1. NaLiMn₃O₆ (C2): PBEsol (remark: without LO-TO splitting) highest optical phonon frequency at Γ 594 cm-1
2. LaYC₂I₂ (Cm), (001) plane strained biaxially by +3.6%: PBE+D3(BJ) lattice constant a 7.649 Å, unit-cell edge length b 4.112 Å, length of lattice vector c 10.30 Å, mass density 5.192 g/cc, mean nearest-neighbour distance 2.317 Å, shortest La–neighbor distance in the first coordination shell 2.517 Å
3. Zn₂GeSiN₄ (Pc), (010) plane strained biaxially by +3%: PBEsol (remark: doubtful) strain energy 22.79 meV per atom
4. ScLuS₃ (R3̄c): r2SCAN theoretical bandgap energy 1.97 eV